a-HfO2/ML-MoS2, S atom (bonded to 3 Mo at 2.39 to 2.40 Å; 2.9 Å from the defect's centre; 1.5 Å into the monolayer MoS2 from the interface) at an O vacancy (charge +2; 1.1 Å into the amorphous HfO2 from the interface) in a stack by HSE06 ΔSCF on HSE06+D3(BJ) geometries (remark: atoms' shifts narrowly missed their lab check; one small model of the interface; the defect has rebonded away from its first site) => S 2p XPS shift relative to the mean line of pristine monolayer MoS2 0.17 eV
4H-SiC in P6_3mc, hexagonal, gallium substitutional on silicon next to a sulfur substitutional on carbon (Ga(Si)–S(C)), 4H polytype, charge +1, on the Si site with 4 C at 1.89 to 1.90 Å and the C site with 4 Si at 1.89 Å, atom: S with 3 Si at 2.15 to 2.17 Å and 1 Ga at 2.27 Å, part of the defect by PBEsol ΔSCF on r2SCAN geometries (remark: such values missed their lab check, which had only other elements) => S 2p core-level binding energy shift relative to substitutional S on the C site in charge state +2 -0.72 eV
zinc blende ZnS, tin substitutional on zinc (Sn(Zn)), charge +2, atom: S with 1 Sn at 2.42 Å and 3 Zn at 2.44 Å, 2.4 Å from the defect by PBEsol ΔSCF on r2SCAN geometries (remark: such values missed their lab check, which had only other elements) => S 2p core-level shift relative to the perfect crystal 1.31 eV
baddeleyite-type HfO2, sulfur substitutional on oxygen next to a silicon substitutional on hafnium (S(O)–Si(Hf)), charge 0, on the O site with 4 Hf at 2.14 to 2.25 Å, atom: S with 1 Si at 2.20 Å, 3 Hf at 2.50 to 2.61 Å and 4 O at 2.66 to 2.84 Å, part of the defect by PBEsol ΔSCF on r2SCAN geometries (remark: such values missed their lab check, which had only other elements) => S 2p core-level binding energy shift relative to substitutional S on the O site in charge state 0 0.61 eV